PBEsol on HSE06 geometries gives a carbon–silicon divacancy in 4H-carborundum (4H polytype, charge +1, spin 3/2, on the hexagonal site of C and the hexagonal site of Si, about C3v symmetry, nucleus: Si with 4 C at 1.88 to 1.89 Å, 3.58 Å from the atom with the most spin, mean of 3 alike) (remark: a state with opposed spins is lower; not HSE06's ground state; not a gapped ground state in this method) a spin density integrated over the atom's Voronoi cell of 0.001 electrons.
DFT-HSE06 gives As on Si's site next to interstitial C in diamond cubic Si (space group Fd-3m) (charge 0, spin 1/2, about Cs symmetry, nucleus: Si with 1 C at 1.86 Å and 3 Si at 2.32 to 2.43 Å, 1.86 Å from the atom with the most spin) (remark: sensitive to the k-mesh) a spin density integrated over the atom's Voronoi cell of 0.010 electrons, a local s-channel spin population (PAW-sphere projection) of -0.004 electrons, a local p-channel spin population (PAW-sphere projection) of -0.011 electrons and a N$_{d}$↑ − N$_{d}$↓ in the atom's PAW sphere of 0.012 electrons.